First-principles data

* single Ru atom on freestanding monolayer 1H-MoS2 with one Mo and its six coordinating S atoms removed: rev-vdW-DF2 on r2SCAN+rVV10 geometries (remark: the same calculation in r2SCAN+rVV10 missed its lab check; includes a lasting relaxation of the sheet; the empty opening is metastable) binding energy (at its deepest site, against the free atom, positive if bound) 7.62 eV, energy relative to an adatom on the pristine sheet (at its deepest site) -4.43 eV
* Cu (Fm-3m), Si_Cu-B_i pair, 108-site supercell, 4.05 Å apart, sharing 1 host neighbour, B beside 6 Cu: DFT (r2SCAN) (remark: not checked against measurements; the lone B has another site of nearly the same energy; may not be converged with the k-mesh) binding energy (positive if they attract) 0.017 eV
* one lithium atom on a free-standing, defect-free hexagonal BN monolayer: rev-vdW-DF2 on r2SCAN+rVV10 geometries (remark: the same calculation in r2SCAN+rVV10 missed its lab check) binding energy (at its deepest site, against the free atom, positive if bound) 0.18 eV, energy relative to the free atom (at the transition state for passing through) 6.54 eV
* one Cu atom on a free-standing octahedral (1T) ZrS2 monolayer missing one S atom from the upper face and a nearest S atom from the lower face: RPBE on r2SCAN+rVV10 geometries (remark: the same calculation in r2SCAN+rVV10 missed its lab check; the empty opening is metastable) binding energy (at its deepest site, against the free atom, positive if bound) 2.75 eV, energy relative to the free atom (at the transition state for passing through) -1.76 eV, energy relative to an adatom on the pristine sheet (at its deepest site) -0.43 eV, energy relative to an adatom on the pristine sheet (at the transition state for passing through) 0.56 eV
* Mo single atom + V_Se(top) in free-standing 1H-WSe2 monolayer: HSE06+rVV10 on r2SCAN+rVV10 geometries (remark: the same calculation in r2SCAN+rVV10 missed its lab check) binding energy (at its deepest site, against the free atom, positive if bound) 3.83 eV, energy relative to an adatom on the pristine sheet (at its deepest site) -3.08 eV
* GaS monolayer, free-standing, with one top-side S point vacancy and one Ir atom: rev-vdW-DF2 on r2SCAN+rVV10 geometries (remark: the same calculation in r2SCAN+rVV10 missed its lab check) binding energy (at its deepest site, against the free atom, positive if bound) 7.61 eV, energy relative to an adatom on the pristine sheet (at its deepest site) -3.96 eV
* Al (Fm-3m), F-H complex (off-center substitutional F at the Al site, interstitial H), 108-site supercell, 2.56 Å apart, sharing no host neighbours, F beside 3 Al, H beside 3 Al: RPBE on rescaled r2SCAN geometries (remark: not checked against measurements; takes r2SCAN's k-mesh correction, which is too large for this functional; may include binding to the vacancy beside F; the interaction reaches far, so further shells and periodic images may matter) binding energy (positive if they attract) 0.377 eV
* one Pd atom on suspended single-layer 1H-WSe2 containing one W vacancy: r2SCAN+rVV10 (remark: this method missed its lab check) binding energy (at its deepest site, against the free atom, positive if bound) 6.35 eV, energy relative to the free atom (at the transition state for passing through) -6.31 eV, energy relative to bulk Pd (at its deepest site) -1.91 eV, energy relative to bulk Pd (at the transition state for passing through) -1.87 eV, energy relative to an adatom on the pristine sheet (at its deepest site) -4.10 eV, energy relative to an adatom on the pristine sheet (at the transition state for passing through) -4.05 eV